Calculated properties

Formula; Space group; Functional; Fröhlich coupling constant α for electrons; Electron polaron binding energy [meV]; Electron effective mass including polaronic renormalisation [m_e]; αh; Polaron binding energy for holes [meV]; Effective mass of the hole polaron [m_e]
cadmium beryllium selenide (CdBeSe2); Pmn2_1; r2SCAN; 0.517; 18; 0.20; 1.22; 42; 1.1
Zn4O3S; I-42m; r2SCAN; 0.650; 40; 0.21; 1.82; 115; 2.4